Calculated properties

We ran DFT-r2SCAN on the (0 1 1) K2O2Pd surface (space group Immm) and found that its specific surface energy is 0.50 J/m2.
When AlCu2GaTe4 (space group C2) is calculated with r2SCAN+rVV10, the donor level depth EC − ED (hydrogenic model) is 12.4 meV, the aB* of a hydrogen-like donor is 50.1 Å and the effective static dielectric constant seen by a point charge is 11.6.